Compound & Symmetry & System & Method & Remark & Result \\
\hline
orthorhombic dimolybdenum carbide (Mo2C) & Pbcn, no. 60 & Fe hopping between interstitial positions, b > c > a & optB86b-vdW on r²SCAN geometries & not checked against measurements & migration barrier within the (010) plane 0.81 eV; 3D migration barrier 1.11 eV; solution energy at the highest saddle point, relative to bulk Fe 4.32 eV \\
cubic diamond (carbon) & - & vacancy-assisted diffusion of substitutional Te on C sites, path: the lowest for long-range travel, charge 0 & GGA-PBEsol & depends on the cell's size & migration barrier 10.10 eV \\
orthorhombic molybdenum mononitride (MoN) & Pnma, no. 62 & Cd hopping between interstitial positions, b < c < a & RPBE on r²SCAN geometries & not checked against measurements; the perfect host can distort, which makes this less sure & migration barrier Em (∥ [010]) 2.57 eV; migration barrier within the (001) plane 2.78 eV; 3D migration barrier 2.94 eV; solution energy at the highest saddle point, relative to bulk Cd 12.92 eV; relative energy of the true interstitial configuration, referenced to the most stable configuration with the atom on a host site 2.33 eV; migration barrier for purely interstitial diffusion, without occupying a host lattice site 0.80 eV \\
trigonal ditantalum nitride (Ta2N) & P-31m, no. 162 & W hopping between interstitial positions & r2SCAN meta-GGA & not checked against measurements & migration barrier within the (001) plane 2.14 eV; 3D migration barrier 2.35 eV \\
diffusion of the interstitial N along the coincidence interface of C54 TiSi2(001) with Ta-terminated WC-type TaN(0001) & - & matched at 7:19 surface cells, rotated by 4.2°, TaN strained by -1.2% and -1.8%, with a the shortest axis and c the longest & r2SCAN meta-GGA & this method missed its lab check; an idealized interface; the host has moments that may be an artifact; not relaxed in its magnetic state & ΔEm ([110]) 2.32 eV; in-plane migration barrier perpendicular to [110] 2.32 eV; lowest activation energy for migration along the boundary minus that in the bulk 1.39 eV; migration barrier in the easiest direction minus the bulk's, plus the segregation energy -0.90 eV \\
Ti5Si3 & P63/mcm & Be migration by the vacancy mechanism, on Ti's site, paired with a vacancy of Ti & optB86b-vdW on r²SCAN geometries & not checked against measurements; an upper bound; activation energies built on it missed their lab check & migration barrier Em (∥ [001]) 2.39 eV; Em (3D), upper bound 2.73 eV; peak energy of the highest impurity–vacancy exchange step, measured from the most strongly bound impurity–vacancy pair 1.14 eV \\
hexagonal molybdenum phosphide (MoP) & P-6m2, no. 187 & K diffusing by the vacancy mechanism, Mo-site substitutional–vacancy pair, vacancy also on the Mo site & PBEsol on r²SCAN geometries & not checked against measurements; a structure wasn't relaxed in its final electronic state; an upper bound; activation energies built on it missed their lab check & migration barrier within the (001) plane 4.05 eV; Em (3D), upper bound 5.68 eV; peak energy of the highest impurity–vacancy exchange step, measured from the most strongly bound impurity–vacancy pair 0.65 eV \\
hexagonal vanadium nitride (VN) & P-6m2, no. 187 & Fe diffusing by the vacancy mechanism, N-site substitutional–vacancy pair, vacancy also on the N site & PBEsol on r²SCAN geometries & not checked against measurements; an upper bound; activation energies built on it missed their lab check & migration barrier within the (001) plane 3.39 eV; Em (3D), upper bound 4.56 eV; peak energy of the highest impurity–vacancy exchange step, measured from the most strongly bound impurity–vacancy pair 2.98 eV \\
orthorhombic zirconium disilicide (ZrSi2) & Cmcm, no. 63 & Pt hopping between interstitial positions, c < a < b setting & optB86b-vdW on r²SCAN geometries & not checked against measurements & migration barrier within the (010) plane 2.51 eV; Em (3D), upper bound 5.02 eV; solution energy at the highest saddle point, relative to bulk Pt 2.15 eV \\
orthorhombic titanium monosilicide (TiSi) & Pnma, no. 62 & Ru hopping between interstitial positions, b < c < a & optB86b-vdW on r²SCAN geometries & not checked against measurements & migration barrier Em (∥ [010]) 1.13 eV; 3D migration barrier 1.48 eV; solution energy at the highest saddle point, relative to bulk Ru 4.54 eV \\
ZrB2 & P6/mmm & Cd migration by the vacancy mechanism, on Zr's site, paired with a vacancy of Zr & optB86b-vdW on r²SCAN geometries & not checked against measurements; activation energies built on it missed their lab check & migration barrier within the (001) plane 5.01 eV; Em (3D), upper bound 8.47 eV; peak energy of the highest impurity–vacancy exchange step, measured from the most strongly bound impurity–vacancy pair 0.82 eV \\
cubic Mo3Al & Pm-3n, no. 223 & K diffusing by the vacancy mechanism, Mo-site substitutional–vacancy pair, vacancy also on the Mo site & optB86b-vdW on r²SCAN geometries & not checked against measurements; activation energies built on it missed their lab check & migration barrier Em (∥ [010]) 4.57 eV; Em (3D), upper bound 5.13 eV; peak energy of the highest impurity–vacancy exchange step, measured from the most strongly bound impurity–vacancy pair 4.57 eV \\
cubic hafnium nitride (HfN) & Fm-3m, no. 225 & Be diffusing by the vacancy mechanism, N-site substitutional–vacancy pair, vacancy also on the N site & optB86b-vdW on r²SCAN geometries & not checked against measurements; activation energies built on it missed their lab check & 3D migration barrier 3.96 eV; peak energy of the highest impurity–vacancy exchange step, measured from the most strongly bound impurity–vacancy pair 3.96 eV \\
TaC & Fm-3m & Bi migration by the vacancy mechanism, on C's site, paired with a vacancy of C & optB86b-vdW on r²SCAN geometries & not checked against measurements; activation energies built on it missed their lab check & 3D migration barrier 4.02 eV; peak energy of the highest impurity–vacancy exchange step, measured from the most strongly bound impurity–vacancy pair 3.77 eV \\
TaN & P-6m2 & Hf migration by the vacancy mechanism, on Ta's site, paired with a vacancy of Ta & RPBE on r²SCAN geometries & not checked against measurements; activation energies built on it missed their lab check & migration barrier within the (001) plane 3.67 eV; Em (3D), upper bound 3.84 eV; peak energy of the highest impurity–vacancy exchange step, measured from the most strongly bound impurity–vacancy pair 2.92 eV \\
trigonal tantalum hemicarbide (Ta2C) & P-3m1, no. 164 & Re hopping between interstitial positions & r2SCAN meta-GGA & not checked against measurements & migration barrier within the (001) plane 2.71 eV; Em (3D), upper bound 3.75 eV; solution energy at the highest saddle point, relative to bulk Re 10.20 eV \\